First-principles data

[GGA-PBEsol] orthorhombic MgSiN2 (Pna21), -2% biaxial strain in the (100) plane: conduction-band effective mass = 0.36 mₑ
[GGA-PBE] Al1 Ga1 O6 Zn3 (R3m), +3% strain along [0001], no Poisson relaxation: conduction-band effective mass = 0.22 mₑ
[DFT-LDA] tetragonal GeS2 (I-42d), -1.5% equibiaxial strain in (110), other strain components zero: conduction-band effective mass = 0.58 mₑ
[optB88-vdW] C2 N2 Se2 Sr1 (C2/c) (remark: doubtful): conduction-band effective mass = 1.36 mₑ
[GGA-PBEsol] Ba1 Ca1 O6 Ti2 (Imm2): conduction-band effective mass = 0.89 mₑ
[GLLB-SC] Pb8 S1 Se4 Te3 (P3m1): conduction-band effective mass = 0.42 mₑ
[GGA-PBE] Hf1 O8 Ti2 Zr1 (Cm), applied [010]–[100] shear of +1.12% (remark: doubtful): conduction-band effective mass = 1.98 mₑ
[GGA-PBE] Al2 La1 O6 Sb1 (R32): conduction-band effective mass = 0.31 mₑ
[GGA-PBEsol] Hf2 O8 Si1 Sn1 (I-4m2), -1.5% biaxial strain parallel to (110): conduction-band effective mass = 0.54 mₑ
[PBE+U] layered Li2MnO3, uniaxial [010] strain of +1.6% (remark: doubtful): conduction-band effective mass = 2.79 mₑ
[WC] ordered Sc0.6Ga0.4N (R-3m): conduction-band effective mass = 0.44 mₑ
[GFN1-xTB (tight binding)] ordered Si0.5Ge0.5 (Cm), uniaxial [010] strain of +0.8% (remark: doubtful): conduction-band effective mass = 0.32 mₑ
[GFN1-xTB (tight binding)] B4 P3 Sb1 (P-43m), +3% equibiaxial strain in (110), other strain components zero: conduction-band effective mass = 0.13 mₑ
[DFT-LDA] PbFCl-type ZrOS, -3.6% biaxial strain parallel to (110): conduction-band effective mass = 0.39 mₑ
[mBJ] Hf1 O6 Pb2 Zr1 (Cm), using the Pb2ZrTiO6 cell parameters: conduction-band effective mass = 0.40 mₑ
[GGA-PBEsol] CaCd2ZnO4 (Amm2): conduction-band effective mass = 0.14 mₑ